First-principles data

r2SCAN+rVV10 run on Ba₂CaPd₄Sb₃ in P-4m2, no. 115 finished: Im ε_inter at ħω = 3 eV = 11, Im ε_inter at ħω = 5 eV = 6.4
r2SCAN+rVV10 run on Y₈GaP₃Te₄ in R-3m, no. 166 finished: heat of formation = -1.66 eV atom⁻¹
DFT (r2SCAN) run on La₁₀In₃As₃ in P-62m, no. 189 finished: density of states at the Fermi level = 0.75 per eV per atom
DFT (r2SCAN) run on LaAu₂Ge in P6₃/mmc, no. 194 finished: calculated band gap with SOC = 0.00 eV